| Crystal | Symmetry | Theory | a-axis lattice constant [Å] | b-axis lattice constant [Å] | c [Å] | β [deg] |
|---|---|---|---|---|---|---|
| K2Si2O5 | Cc | LDA | 16.245 | 11.053 | 9.816 | 116.59 |